Relaxed structures from a DFT study of Cu on B's site in BN (F-43m)

They can include metastable forms and reference structures, such as a clean host or a free molecule. Learned potentials proposed many of the starting structures, and made any amorphous part.

A periodic cell (B107CuN108, charge -2), relaxed in HSE06:
216
Lattice="0 10.8294 0 -10.8294 0 0 0 0 10.8294" pbc="T T T"
B -3.61 0 0
B -9.021 1.804 -0.001
B -5.408 1.811 0.007
B -7.213 3.617 0.007
B -9.024 5.415 0
B -0.006 7.212 0.007
B -1.812 9.018 0.007
B -10.828 10.826 -0.001
N -2.55 4.355 0.746
N -4.669 6.474 0.746
N -9.918 0.893 0.9
N -6.321 0.9 0.902
N -2.704 0.899 0.9
N -8.125 2.703 0.902
N -4.509 2.7 0.905
N -0.863 2.667 0.896
N -9.923 4.509 0.9
N -6.324 4.515 0.905
N -8.126 6.32 0.9
N -0.896 6.314 0.906
N -9.924 8.126 0.902
N -2.71 8.129 0.906
N -6.357 8.162 0.896
N -8.131 9.936 0.9
N -4.516 9.931 0.899
N -0.899 9.93 0.902
B -9.025 0 1.805
B -5.415 0 1.805
B -1.805 0 1.805
B -10.818 1.794 1.798
B -7.231 1.794 1.812
B -3.61 1.811 1.805
B -9.024 3.609 1.805
B -5.425 3.599 1.841
B -1.794 3.599 1.768
B -7.213 5.415 1.805
Cu -3.611 5.414 1.806
B -0.006 5.415 1.805
B -9.025 7.22 1.805
B -5.425 7.23 1.768
B -1.795 7.23 1.842
B -10.818 9.036 1.812
B -7.231 9.036 1.798
B -3.61 9.018 1.805
N -8.131 0.893 2.71
N -4.516 0.899 2.71
N -0.899 0.9 2.708
N -9.924 2.703 2.708
N -6.357 2.667 2.714
N -2.71 2.7 2.704
N -8.126 4.509 2.711
N -0.896 4.515 2.705
N -9.923 6.32 2.711
N -6.324 6.314 2.705
N -8.125 8.126 2.708
N -4.51 8.129 2.705
N -0.863 8.162 2.714
N -9.918 9.936 2.71
N -6.321 9.93 2.708
N -2.704 9.931 2.711
N -4.67 4.355 2.865
N -2.55 6.474 2.864
B -10.828 0.003 3.611
B -3.61 0 3.61
B -9.028 1.803 3.611
B -5.423 1.796 3.618
B -1.812 1.811 3.603
B -7.228 3.601 3.618
B -3.646 3.599 3.62
B -0.006 3.617 3.603
B -9.024 5.415 3.61
B -5.425 5.378 3.62
B -1.794 5.451 3.62
B -10.821 7.228 3.618
B -7.213 7.212 3.603
B -3.573 7.23 3.62
B -9.021 9.026 3.611
B -5.408 9.018 3.603
B -1.796 9.033 3.618
B -7.221 10.826 3.611
N -9.928 0.903 4.515
N -6.325 0.893 4.52
N -2.707 0.9 4.516
N -8.131 2.7 4.52
N -0.904 2.709 4.511
N -9.924 4.511 4.516
N -2.71 4.515 4.519
N -8.125 6.318 4.516
N -4.509 6.314 4.519
N -9.918 8.129 4.52
N -6.316 8.12 4.511
N -8.122 9.926 4.515
N -4.513 9.929 4.516
N -0.895 9.936 4.52
N -4.519 2.667 4.552
N -6.357 4.505 4.552
N -0.863 6.324 4.552
N -2.701 8.162 4.552
B -9.025 0 5.415
B -1.804 0.003 5.416
B -7.223 1.802 5.418
B -3.617 1.794 5.426
B -0.003 1.808 5.412
B -9.028 3.609 5.416
B -5.423 3.601 5.423
B -1.812 3.617 5.408
B -10.818 5.421 5.426
B -7.231 5.408 5.426
B -3.61 5.415 5.408
B -9.021 7.221 5.416
B -5.408 7.212 5.409
B -1.796 7.228 5.423
B -10.826 9.028 5.418
B -7.217 9.021 5.412
B -3.603 9.036 5.426
B -5.416 10.826 5.416
N -8.125 0.9 6.32
N -4.515 0.893 6.326
N -0.9 0.903 6.317
N -9.928 2.705 6.317
N -6.325 2.7 6.327
N -2.707 2.703 6.32
N -8.131 4.51 6.326
N -4.515 4.509 6.321
N -0.899 4.511 6.32
N -9.918 6.319 6.326
N -6.321 6.318 6.32
N -2.704 6.32 6.321
N -8.122 8.124 6.317
N -4.513 8.126 6.32
N -0.895 8.129 6.327
N -9.925 9.929 6.32
N -6.32 9.926 6.317
N -2.705 9.936 6.326
B -7.22 0 7.22
B -3.61 0 7.22
B 0 0 7.22
B -9.024 1.805 7.22
B -5.416 1.803 7.223
B -1.804 1.804 7.216
B -10.828 3.609 7.216
B -7.221 3.609 7.223
B -3.61 3.609 7.22
B -9.025 5.415 7.22
B -5.415 5.415 7.22
B -1.805 5.415 7.22
B -10.828 7.221 7.223
B -7.221 7.221 7.216
B -3.61 7.22 7.22
B -9.025 9.025 7.22
B -5.416 9.026 7.216
B -1.804 9.026 7.223
N -9.925 0.9 8.12
N -6.32 0.903 8.123
N -2.705 0.893 8.113
N -8.122 2.705 8.123
N -4.513 2.703 8.119
N -0.895 2.7 8.113
N -9.918 4.51 8.113
N -6.321 4.511 8.119
N -2.704 4.509 8.119
N -8.131 6.319 8.113
N -4.515 6.32 8.118
N -0.899 6.318 8.12
N -9.928 8.124 8.123
N -6.325 8.13 8.113
N -2.707 8.126 8.12
N -8.125 9.929 8.12
N -4.515 9.936 8.113
N -0.9 9.926 8.123
B -9.025 0 9.024
B -5.416 0.003 9.023
B -10.826 1.802 9.021
B -7.216 1.808 9.028
B -3.603 1.794 9.013
B -9.021 3.609 9.023
B -5.407 3.617 9.031
B -1.796 3.601 9.016
B -10.818 5.408 9.013
B -7.231 5.421 9.013
B -3.61 5.415 9.031
B -9.028 7.221 9.023
B -5.423 7.228 9.016
B -1.812 7.212 9.031
B -7.223 9.028 9.021
B -3.617 9.036 9.013
B -0.003 9.021 9.028
B -1.804 10.826 9.023
N -8.122 0.903 9.925
N -4.513 0.9 9.923
N -0.895 0.893 9.919
N -9.918 2.7 9.919
N -6.316 2.709 9.929
N -2.701 2.667 9.887
N -8.125 4.511 9.923
N -4.509 4.515 9.92
N -0.863 4.505 9.887
N -9.924 6.318 9.923
N -6.357 6.324 9.887
N -2.71 6.314 9.92
N -8.132 8.129 9.92
N -0.904 8.12 9.929
N -4.519 8.162 9.887
N -9.928 9.926 9.925
N -6.325 9.936 9.919
N -2.707 9.93 9.923
B -7.221 0.003 10.828
B -1.796 1.796 10.821
B -10.821 3.601 10.821
B -3.573 3.599 10.819
B -1.794 5.378 10.819
B -5.425 5.451 10.819
B -7.228 7.228 10.821
B -3.646 7.23 10.819
B -9.028 9.026 10.828
B -5.423 9.033 10.821

A periodic cell (B107CuN108, charge -1, net moment 1 μB), relaxed in HSE06:
216
Lattice="0 10.8294 0 -10.8294 0 0 0 0 10.8294" pbc="T T T"
B -9.021 1.804 -0.001
B -5.412 1.805 0.003
B -7.212 3.614 0.005
B -9.024 5.415 0
B -0.007 7.215 0.005
B -9.027 9.025 -0.001
B -1.806 9.025 0.003
N -2.588 4.359 0.74
N -4.622 6.469 0.751
N -9.919 0.896 0.901
N -6.322 0.899 0.902
N -2.705 0.898 0.899
N -8.123 2.706 0.903
N -4.511 2.696 0.903
N -0.873 2.675 0.895
N -9.926 4.511 0.901
N -6.311 4.516 0.908
N -8.122 6.319 0.901
N -0.908 6.313 0.907
N -9.926 8.123 0.902
N -2.708 8.134 0.902
N -6.345 8.152 0.896
N -8.129 9.932 0.901
N -4.515 9.931 0.9
N -0.897 9.93 0.901
B -9.024 0 1.805
B -5.417 0 1.805
B -1.803 0 1.805
B -10.819 1.795 1.8
B -7.231 1.794 1.81
B -3.61 1.804 1.805
B -9.025 3.61 1.805
B -5.427 3.582 1.841
B -1.795 3.585 1.77
B -7.211 5.414 1.805
Cu -3.608 5.411 1.808
B -0.009 5.416 1.804
B -9.024 7.219 1.805
B -5.424 7.245 1.776
B -1.793 7.248 1.837
B -10.818 9.036 1.81
B -7.229 9.034 1.801
B -3.609 9.027 1.805
N -8.131 0.895 2.709
N -4.515 0.898 2.711
N -0.898 0.9 2.708
N -9.927 2.707 2.707
N -6.35 2.672 2.715
N -2.71 2.697 2.707
N -8.123 4.51 2.709
N -0.91 4.518 2.702
N -9.926 6.319 2.709
N -6.311 6.312 2.703
N -8.122 8.123 2.708
N -4.51 8.133 2.708
N -0.871 8.156 2.714
N -9.919 9.933 2.709
N -6.322 9.93 2.709
N -2.705 9.931 2.711
N -4.641 4.351 2.868
N -2.588 6.48 2.861
B -10.827 0.003 3.611
B -3.61 0 3.612
B -9.029 1.804 3.611
B -5.423 1.792 3.621
B -1.808 1.806 3.606
B -7.23 3.601 3.618
B -3.639 3.576 3.644
B -0.008 3.615 3.604
B -9.025 5.415 3.609
B -5.427 5.379 3.637
B -1.795 5.449 3.635
B -10.82 7.228 3.617
B -7.212 7.214 3.605
B -3.585 7.255 3.645
B -9.021 9.025 3.611
B -5.413 9.025 3.608
B -1.797 9.038 3.621
B -7.223 10.827 3.612
N -9.927 0.903 4.514
N -6.325 0.894 4.52
N -2.706 0.899 4.517
N -8.131 2.702 4.518
N -0.904 2.708 4.511
N -9.927 4.512 4.513
N -6.35 4.505 4.548
N -2.71 4.513 4.522
N -8.123 6.317 4.514
N -4.511 6.317 4.524
N -0.873 6.325 4.544
N -9.919 8.127 4.518
N -6.316 8.121 4.512
N -8.122 9.926 4.514
N -4.514 9.931 4.517
N -0.895 9.935 4.519
N -4.517 2.664 4.555
N -2.704 8.164 4.554
B -9.025 0 5.415
B -1.803 0.003 5.417
B -7.224 1.802 5.418
B -3.614 1.789 5.431
B -0.001 1.807 5.413
B -9.029 3.609 5.416
B -5.423 3.599 5.428
B -1.808 3.613 5.414
B -10.819 5.42 5.424
B -7.231 5.409 5.426
B -3.61 5.415 5.416
B -9.021 7.221 5.415
B -5.412 7.216 5.415
B -1.798 7.231 5.428
B -10.825 9.028 5.418
B -7.219 9.023 5.413
B -3.606 9.04 5.431
B -5.417 10.827 5.418
N -8.125 0.9 6.319
N -4.515 0.893 6.327
N -0.899 0.903 6.317
N -9.927 2.706 6.317
N -6.325 2.7 6.326
N -2.706 2.703 6.321
N -8.131 4.51 6.324
N -4.515 4.509 6.322
N -0.898 4.512 6.32
N -9.919 6.319 6.323
N -6.322 6.318 6.321
N -2.705 6.32 6.322
N -8.122 8.124 6.317
N -4.514 8.127 6.321
N -0.895 8.129 6.325
N -9.925 9.929 6.319
N -6.32 9.926 6.318
N -2.705 9.936 6.327
B -10.828 0 7.22
B -7.221 0 7.22
B -3.61 0 7.22
B -9.025 1.804 7.22
B -5.417 1.802 7.223
B -1.803 1.802 7.217
B -10.827 3.609 7.217
B -7.223 3.608 7.222
B -3.61 3.608 7.219
B -9.024 5.414 7.22
B -5.417 5.415 7.22
B -1.803 5.415 7.219
B -10.826 7.221 7.222
B -7.222 7.221 7.218
B -3.61 7.222 7.219
B -9.024 9.025 7.22
B -5.417 9.027 7.217
B -1.802 9.028 7.222
N -9.925 0.901 8.121
N -6.32 0.902 8.123
N -2.705 0.893 8.113
N -8.122 2.705 8.123
N -4.514 2.702 8.118
N -0.895 2.701 8.114
N -9.919 4.511 8.116
N -6.322 4.511 8.12
N -2.705 4.509 8.118
N -8.129 6.319 8.117
N -4.515 6.32 8.118
N -0.897 6.318 8.119
N -9.926 8.124 8.123
N -6.324 8.128 8.115
N -2.705 8.127 8.118
N -8.124 9.928 8.121
N -4.514 9.935 8.114
N -0.899 9.927 8.122
B -9.024 0 9.024
B -5.417 0.002 9.022
B -10.825 1.802 9.021
B -7.219 1.806 9.027
B -3.606 1.789 9.009
B -9.021 3.609 9.024
B -5.412 3.612 9.024
B -1.797 3.599 9.011
B -10.818 5.41 9.013
B -7.229 5.419 9.015
B -3.609 5.415 9.023
B -9.027 7.221 9.024
B -5.42 7.23 9.012
B -1.806 7.217 9.024
B -7.223 9.027 9.022
B -3.613 9.04 9.009
B 0 9.023 9.026
B -1.802 10.827 9.021
N -8.122 0.903 9.926
N -4.514 0.898 9.922
N -0.895 0.895 9.92
N -9.919 2.702 9.922
N -6.316 2.708 9.928
N -2.703 2.665 9.885
N -8.122 4.512 9.926
N -4.51 4.512 9.916
N -0.871 4.506 9.893
N -9.926 6.317 9.926
N -6.345 6.324 9.897
N -2.708 6.318 9.915
N -8.129 8.127 9.922
N -0.903 8.122 9.927
N -4.515 8.162 9.887
N -9.926 9.926 9.925
N -6.324 9.934 9.921
N -2.705 9.931 9.922
B -7.222 0.002 10.828
B -3.61 0 10.827
B -1.798 1.792 10.818
B -10.82 3.603 10.821
B -3.584 3.575 10.794
B -5.424 5.444 10.804
B -1.793 5.382 10.801
B -7.228 7.227 10.823
B -3.63 7.254 10.795
B -5.421 9.037 10.819
B -10.826 10.827 10.828

A periodic cell (B107CuN108, net moment 2 μB), relaxed in HSE06:
216
Lattice="0 10.8294 0 -10.8294 0 0 0 0 10.8294" pbc="T T T"
B -10.816 0.01 0.01
B -7.221 0.003 0.003
B -9.021 1.809 0.003
B -5.416 1.811 0.004
B -1.797 1.823 0.014
B -10.825 3.614 0.002
B -7.222 3.61 0.002
B -3.61 3.611 0.003
B -9.026 5.415 0.001
B -5.42 5.404 0.005
B -1.803 5.413 -0.001
B -7.229 7.215 0.005
B -3.616 7.192 0.028
B -9.025 9.026 0.001
B -5.438 9.021 0.029
B -1.782 9.055 0.038
B -3.589 0.052 0.052
N -9.919 0.909 0.909
N -6.318 0.905 0.905
N -2.704 0.948 0.949
N -8.121 2.709 0.905
N -4.514 2.714 0.908
N -0.895 2.717 0.91
N -9.925 4.514 0.904
N -6.321 4.509 0.906
N -2.706 4.512 0.905
N -8.126 6.315 0.905
N -4.516 6.296 0.924
N -0.903 6.319 0.901
N -9.926 8.123 0.903
N -6.339 8.12 0.925
N -2.709 8.126 0.908
N -8.124 9.929 0.905
N -4.512 9.933 0.914
N -0.873 9.936 0.935
B -9.021 0.003 1.809
B -5.416 0.004 1.811
B -1.797 0.014 1.823
B -10.824 1.81 1.81
B -7.219 1.807 1.807
B -3.607 1.825 1.825
B -9.023 3.611 1.806
B -5.416 3.61 1.808
B -1.801 3.614 1.809
B -10.828 5.416 1.804
B -7.222 5.413 1.806
B -3.609 5.405 1.815
B -9.026 7.219 1.805
B -5.42 7.215 1.816
B -1.803 7.22 1.807
B -10.816 9.028 1.818
B -7.229 9.025 1.815
B -3.611 9.028 1.81
N -8.121 0.905 2.709
N -4.514 0.908 2.714
N -0.895 0.909 2.717
N -9.924 2.709 2.71
N -6.319 2.708 2.709
N -2.705 2.718 2.718
N -8.122 4.512 2.708
N -4.513 4.508 2.711
N -0.899 4.513 2.707
N -9.925 6.316 2.705
N -6.321 6.314 2.71
N -2.706 6.315 2.708
N -8.126 8.121 2.71
N -4.514 8.121 2.71
N -0.899 8.122 2.709
N -9.919 9.929 2.715
N -6.321 9.929 2.711
N -2.705 9.93 2.712
B -10.825 0.002 3.614
B -7.222 0.002 3.61
B -3.61 0.003 3.611
B -9.023 1.806 3.611
B -5.416 1.808 3.61
B -1.801 1.809 3.614
B -10.826 3.61 3.61
B -7.22 3.61 3.61
B -3.608 3.61 3.61
B -9.023 5.414 3.608
B -5.416 5.412 3.609
B -1.801 5.411 3.606
B -10.825 7.217 3.606
B -7.222 7.218 3.609
B -3.61 7.217 3.608
B -9.022 9.024 3.61
B -5.417 9.025 3.61
B -1.802 9.025 3.61
N -9.925 0.903 4.515
N -6.321 0.906 4.51
N -2.706 0.905 4.512
N -8.122 2.708 4.512
N -4.513 2.711 4.508
N -0.899 2.706 4.513
N -9.924 4.51 4.51
N -6.319 4.511 4.511
N -2.705 4.502 4.502
N -8.121 6.315 4.511
N -4.514 6.311 4.506
N -0.895 6.31 4.503
N -9.919 8.12 4.505
N -6.321 8.12 4.509
N -2.705 8.118 4.508
N -8.126 9.928 4.509
N -4.514 9.928 4.51
N -0.899 9.927 4.511
B -9.026 0 5.415
B -5.42 0.005 5.404
B -1.803 -0.001 5.413
B -10.828 1.804 5.416
B -7.222 1.806 5.413
B -3.609 1.815 5.405
B -9.023 3.608 5.414
B -5.416 3.609 5.412
B -1.801 3.606 5.411
B -10.824 5.41 5.41
B -7.219 5.413 5.413
B -3.607 5.394 5.394
B -9.021 7.216 5.411
B -5.416 7.216 5.409
B -1.797 7.205 5.397
B -10.816 9.02 5.402
B -7.23 9.024 5.404
B -3.611 9.021 5.41
N -8.126 0.904 6.315
N -4.516 0.924 6.296
N -0.903 0.901 6.319
N -9.925 2.705 6.316
N -6.321 2.71 6.314
N -2.706 2.708 6.315
N -8.121 4.51 6.315
N -4.514 4.506 6.312
N -0.895 4.503 6.31
N -9.919 6.311 6.311
N -6.318 6.315 6.315
N -2.704 6.271 6.271
N -8.124 8.12 6.315
N -4.512 8.116 6.306
N -0.873 8.113 6.284
N -9.926 9.926 6.317
N -6.339 9.929 6.295
N -2.709 9.922 6.312
B -7.23 0.005 7.215
B -3.616 0.028 7.192
B -9.026 1.805 7.219
B -5.42 1.816 7.215
B -1.803 1.807 7.221
B -10.825 3.606 7.217
B -7.222 3.61 7.218
B -3.61 3.608 7.217
B -9.021 5.411 7.216
B -5.416 5.409 7.216
B -1.797 5.397 7.205
B -10.816 7.21 7.21
B -7.221 7.217 7.217
B -3.589 7.168 7.168
B -9.025 9.023 7.219
B -5.438 9.028 7.19
B -1.781 8.994 7.182
B -0.003 10.827 7.222
N -2.592 7.952 7.953
N -4.635 10.044 8.005
N -9.926 0.903 8.123
N -6.339 0.925 8.12
N -2.709 0.908 8.127
N -8.126 2.71 8.121
N -4.514 2.709 8.121
N -0.899 2.709 8.122
N -9.919 4.505 8.12
N -6.321 4.508 8.12
N -2.705 4.508 8.119
N -8.124 6.314 8.12
N -4.512 6.306 8.116
N -0.873 6.284 8.113
N -9.927 8.12 8.12
N -6.318 8.121 8.121
N -8.123 9.927 8.122
N -0.91 9.921 8.128
B -9.025 0.001 9.026
B -5.438 0.029 9.021
B -10.816 1.818 9.029
B -7.23 1.815 9.025
B -3.611 1.81 9.028
B -9.022 3.61 9.025
B -5.417 3.61 9.025
B -1.802 3.61 9.025
B -10.816 5.402 9.021
B -7.229 5.404 9.024
B -3.611 5.409 9.021
B -9.025 7.219 9.023
B -5.438 7.19 9.028
B -1.781 7.181 8.994
B -7.22 9.025 9.025
Cu -3.533 9.025 9.024
B -0.004 9.024 9.025
B -1.781 0.038 9.055
N -8.124 0.905 9.929
N -4.512 0.913 9.933
N -0.872 0.935 9.936
N -9.919 2.715 9.929
N -6.321 2.711 9.929
N -2.705 2.711 9.931
N -8.126 4.509 9.928
N -4.514 4.51 9.928
N -0.899 4.51 9.927
N -9.926 6.316 9.926
N -6.339 6.295 9.929
N -2.709 6.311 9.923
N -8.123 8.121 9.928
N -0.91 8.128 9.921
N -9.927 9.929 9.929
N -6.318 9.928 9.928
N -4.633 8.006 10.043
N -2.592 10.097 10.097
B -0.003 7.222 10.827

A periodic cell (B107CuN108, charge +1, net moment 3 μB), relaxed in HSE06:
216
Lattice="0 10.8294 0 -10.8294 0 0 0 0 10.8294" pbc="T T T"
B -10.814 0.008 0.007
B -7.227 0.005 0.005
B -3.61 0.039 0.039
B -9.023 1.809 0.003
B -5.42 1.812 0.005
B -1.797 1.82 0.007
B -10.825 3.611 0.003
B -7.223 3.609 0.003
B -3.61 3.61 0.003
B -9.026 5.411 0.003
B -5.422 5.4 0.007
B -1.8 5.408 0.005
B -10.823 7.214 0.005
B -7.235 7.213 0.007
B -3.61 7.181 0.039
B -9.024 9.025 0.003
B -5.453 9.024 0.039
B -1.766 9.025 0.039
N -9.922 0.907 0.907
N -6.319 0.904 0.904
N -2.702 0.927 0.928
N -8.122 2.708 0.904
N -4.514 2.71 0.905
N -0.898 2.712 0.907
N -9.927 4.512 0.904
N -6.321 4.508 0.906
N -2.706 4.51 0.905
N -8.127 6.313 0.906
N -4.517 6.293 0.927
N -0.901 6.316 0.904
N -9.925 8.121 0.906
N -6.341 8.117 0.927
N -2.707 8.122 0.907
N -8.125 9.928 0.905
N -4.513 9.927 0.907
N -0.877 9.933 0.928
B -9.023 0.003 1.809
B -5.42 0.005 1.812
B -1.797 0.007 1.821
B -10.826 1.808 1.808
B -7.222 1.807 1.807
B -3.612 1.819 1.819
B -9.024 3.61 1.807
B -5.418 3.609 1.809
B -1.802 3.611 1.809
B -10.827 5.412 1.807
B -7.223 5.411 1.808
B -3.608 5.401 1.818
B -9.026 7.217 1.809
B -5.422 7.213 1.82
B -1.8 7.214 1.812
B -10.816 9.022 1.819
B -7.233 9.026 1.818
B -3.61 9.025 1.813
N -8.123 0.904 2.708
N -4.514 0.905 2.71
N -0.898 0.907 2.712
N -9.926 2.708 2.708
N -6.319 2.708 2.708
N -2.706 2.712 2.712
N -8.123 4.511 2.708
N -4.513 4.508 2.712
N -0.901 4.512 2.708
N -9.927 6.315 2.708
N -6.321 6.313 2.712
N -2.706 6.314 2.71
N -8.127 8.121 2.712
N -4.514 8.121 2.709
N -0.9 8.12 2.71
N -9.922 9.928 2.712
N -6.32 9.928 2.71
N -2.706 9.928 2.709
B -10.826 0.003 3.611
B -7.223 0.003 3.608
B -3.61 0.003 3.61
B -9.025 1.807 3.61
B -5.418 1.809 3.608
B -1.802 1.809 3.611
B -10.828 3.61 3.61
B -7.221 3.61 3.61
B -3.611 3.61 3.61
B -9.024 5.413 3.61
B -5.418 5.411 3.611
B -1.802 5.411 3.608
B -10.825 7.217 3.608
B -7.223 7.217 3.611
B -3.61 7.217 3.61
B -9.024 9.024 3.61
B -5.418 9.025 3.61
B -1.802 9.025 3.61
N -9.927 0.904 4.512
N -6.321 0.907 4.508
N -2.706 0.905 4.51
N -8.123 2.708 4.511
N -4.513 2.712 4.507
N -0.901 2.708 4.512
N -9.926 4.511 4.511
N -6.319 4.512 4.512
N -2.706 4.507 4.508
N -8.122 6.315 4.512
N -4.514 6.314 4.51
N -0.898 6.313 4.508
N -9.922 8.121 4.507
N -6.32 8.121 4.51
N -2.706 8.121 4.511
N -8.127 9.928 4.507
N -4.514 9.928 4.511
N -0.9 9.928 4.51
B -9.026 0.003 5.411
B -5.422 0.008 5.399
B -1.8 0.005 5.408
B -10.827 1.807 5.413
B -7.223 1.808 5.411
B -3.608 1.819 5.401
B -9.025 3.61 5.413
B -5.418 3.611 5.411
B -1.802 3.608 5.411
B -10.826 5.411 5.411
B -7.222 5.412 5.412
B -3.612 5.401 5.401
B -9.023 7.217 5.411
B -5.42 7.214 5.408
B -1.797 7.212 5.399
B -10.816 9.026 5.401
B -7.233 9.022 5.401
B -3.61 9.024 5.407
N -8.127 0.906 6.313
N -4.518 0.927 6.292
N -0.901 0.904 6.316
N -9.927 2.708 6.315
N -6.321 2.712 6.313
N -2.706 2.71 6.314
N -8.122 4.512 6.315
N -4.514 4.51 6.314
N -0.898 4.507 6.313
N -9.922 6.313 6.313
N -6.319 6.316 6.316
N -2.702 6.292 6.292
N -8.125 8.12 6.314
N -4.513 8.122 6.313
N -0.878 8.116 6.292
N -9.925 9.928 6.314
N -6.342 9.933 6.292
N -2.708 9.927 6.314
B -10.823 0.005 7.215
B -7.235 0.007 7.212
B -3.611 0.039 7.181
B -9.026 1.809 7.217
B -5.422 1.82 7.212
B -1.8 1.812 7.215
B -10.826 3.608 7.217
B -7.223 3.611 7.217
B -3.61 3.61 7.216
B -9.023 5.411 7.217
B -5.42 5.408 7.215
B -1.797 5.399 7.212
B -10.814 7.212 7.212
B -7.227 7.214 7.215
B -3.61 7.18 7.181
B -9.025 9.025 7.216
B -5.454 9.025 7.181
B -1.766 9.023 7.181
N -2.571 7.984 7.986
N -4.65 10.063 7.986
N -9.925 0.905 8.121
N -6.343 0.927 8.116
N -2.708 0.906 8.122
N -8.127 2.712 8.121
N -4.514 2.709 8.121
N -0.9 2.71 8.121
N -9.922 4.507 8.121
N -6.32 4.51 8.121
N -2.706 4.511 8.121
N -8.125 6.314 8.121
N -4.513 6.313 8.122
N -0.877 6.292 8.116
N -9.926 8.121 8.121
N -6.322 8.122 8.122
N -8.124 9.928 8.121
N -0.899 9.927 8.122
B -9.025 0.003 9.025
B -5.454 0.039 9.025
B -1.766 0.039 9.026
B -10.816 1.819 9.023
B -7.233 1.819 9.027
B -3.61 1.813 9.025
B -9.024 3.61 9.025
B -5.418 3.61 9.024
B -1.802 3.61 9.024
B -10.816 5.401 9.027
B -7.233 5.401 9.023
B -3.61 5.407 9.024
B -9.025 7.217 9.024
B -5.453 7.181 9.025
B -1.766 7.18 9.024
B -10.822 9.024 9.025
B -7.228 9.025 9.024
Cu -3.608 9.027 9.022
N -8.125 0.905 9.929
N -4.513 0.906 9.927
N -0.878 0.927 9.933
N -9.922 2.712 9.928
N -6.32 2.71 9.929
N -2.706 2.709 9.928
N -8.127 4.508 9.928
N -4.514 4.511 9.928
N -0.9 4.51 9.929
N -9.925 6.314 9.928
N -6.341 6.293 9.932
N -2.707 6.313 9.927
N -8.124 8.121 9.928
N -0.899 8.122 9.927
N -9.926 9.928 9.928
N -6.322 9.927 9.927
N -4.646 7.988 10.061
N -2.571 10.063 10.065
